DFT results

clean TiN(100), RuO4 adsorbed on a full inhibitor layer of butanethiol (bound by BuSH → C4H9S* + ½ H2; 5.6 per nm²), less one molecule per cell,, A = 1.78 nm² per cell by r²SCAN+rVV10 (remark: not checked against measurements; its electronic state is in doubt; the adsorbed precursor is ionized, so this holds only at about one per cell; the reference layer relaxed to a lower form) -> non-dissociative adsorption energy (negative if bound) -0.86 eV
amorphous Si3N4 with surface densities of 4.3 NH2 and 4.3 NH per nm², Hf(NO3)4 adsorbed, A = 1.16 nm² per cell by optB88-vdW//r²SCAN+rVV10 (remark: not checked against measurements; one patch of a glass that a learned potential made; the slab has a lower form) -> non-dissociative adsorption energy (negative if bound) -1.90 eV
bare copper(111), HfCl4 adsorbed on a full inhibitor layer of acetic acid (bound by AcOH → C2H3O2* + ½ H2; 6.7 per nm²), less one molecule per cell,, A = 1.48 nm² per cell by r²SCAN+rVV10 (remark: not checked against measurements; the inhibitors move aside, over an unknown barrier) -> non-dissociative adsorption energy (negative if bound) -2.28 eV
a-SiO2 (4.1 OH/nm²), tetrakis(dimethylamido)hafnium adsorbed on a full inhibitor layer of 1,3-dimethylimidazol-2-ylidene (bound by IMe + H* → C5H9N2*; 0.7 per nm²), A = 1.45 nm² per cell by optB88-vdW//r²SCAN+rVV10 (remark: not checked against measurements; includes a rearrangement of the surface; one patch of a glass that a learned potential made; the slab has a lower form) -> non-dissociative adsorption energy (negative if bound) -1.47 eV
H-terminated Si(100)-(2×1), one H per surface dimer atom, BCl3 adsorbed, A = 1.18 nm² per cell by ωB97M-V//r²SCAN+rVV10 (remark: not checked against measurements) -> non-dissociative adsorption energy (negative if bound) -0.32 eV
bare tungsten(110), isopropoxodimethylaluminium adsorbed on a full inhibitor layer of acetylacetone (enol) (bound by Hacac → C5H7O2* + ½ H2; 2.7 per nm²), less one molecule per cell,, A = 1.48 nm² per cell by rev-vdW-DF2//r²SCAN+rVV10 (remark: not checked against measurements) -> non-dissociative adsorption energy (negative if bound) -2.12 eV
a-Al2O3 (7.2 OH/nm²), benzotriazole adsorbed, A = 1.11 nm² per cell by HSE06-D3(BJ)//r²SCAN+rVV10 (remark: not checked against measurements; includes a surface proton's move; one patch of a glass that a learned potential made; the slab has a lower form) -> non-dissociative adsorption energy (negative if bound) -1.56 eV
bare ruthenium(0001), (ethylcyclopentadienyl)(pyrrolyl)ruthenium adsorbed on a full inhibitor layer of (dimethylamino)trimethylsilane (bound by SiMe3(NMe2) → SiC5H14N* + ½ H2; 1.9 per nm²), A = 1.57 nm² per cell by r²SCAN+rVV10 (remark: not checked against measurements) -> non-dissociative adsorption energy (negative if bound) -0.72 eV
bare Mo(110), Mo(CO)6 adsorbed on a full inhibitor layer of trimethoxy(phenyl)silane (bound by SiPh(OMe)3 → SiC9H13O3* + ½ H2; 1.3 per nm²), 1.54 nm² cell by rev-vdW-DF2//r²SCAN+rVV10 (remark: not checked against measurements) -> non-dissociative adsorption energy (negative if bound) -0.61 eV
a-HfO2 (6.7 OH/nm²), HfCl4 adsorbed on a full inhibitor layer of HCOOH (bound by HCOOH + OH* → CHO2* + H2O; 6.7 per nm²), less one molecule per cell,, A = 1.19 nm² per cell by ωB97M-V//r²SCAN+rVV10 (remark: not checked against measurements; one patch of a glass that a learned potential made) -> non-dissociative adsorption energy (negative if bound) -1.38 eV
a-WO3 surface (4.1 OH nm⁻²) representing the native oxide of tungsten, tetrakis(ethylmethylamido)hafnium adsorbed, A = 1.46 nm² per cell by rev-vdW-DF2//r²SCAN+rVV10 (remark: not checked against measurements; one patch of a glass that a learned potential made) -> non-dissociative adsorption energy (negative if bound) -1.57 eV
hydroxylated (-111) surface of monoclinic ZrO2, with 4.5 bridging OH groups per nm², RuO4 adsorbed, A = 1.33 nm² per cell by r²SCAN+rVV10 (remark: not checked against measurements; includes a rearrangement of the surface) -> non-dissociative adsorption energy (negative if bound) -1.44 eV
a-Ta2O5 (4.7 OH/nm²), (cyclopentadienyl)tris(dimethylamido)hafnium adsorbed, A = 1.27 nm² per cell by ωB97M-V//r²SCAN+rVV10 (remark: not checked against measurements; one patch of a glass that a learned potential made; the slab has a lower form) -> non-dissociative adsorption energy (negative if bound) -2.21 eV
bare Co(0001), MoO2Cl2 adsorbed on a full inhibitor layer of 3-hexyne (bound by hexyne → C6H9* + ½ H2; 3.4 per nm²), less one molecule per cell,, 1.47 nm² cell by optB88-vdW//r²SCAN+rVV10 (remark: not checked against measurements; the reference layer relaxed to a lower form) -> non-dissociative adsorption energy (negative if bound) -2.40 eV